Simulation summary

Crystal & Symmetry & Case & Functional & Remark & Energy of substitution [eV] \\
\hline
chalcopyrite CuInS2 & I-42d & Se substituting for S, 1 in 16 & GGA-PBEsol & - & 0.24 \\
tetragonal Sc$_3$AlN$_4$ & I4/mmm & S-for-N substitution (SN) (next to 1 Al and 5 Sc), 1 in 16 & GGA-PBE & doubtful & 1.50 \\
Ti2CrCN2 & P-3m1 & O substituting for C, 1 in 4 & GGA-PBEsol & - & -3.67 \\
rhombohedral Al$_2$PAs & R3m & Bi-for-As substitution (BiAs), 1 in 13 & GGA-PBEsol & - & 1.60 \\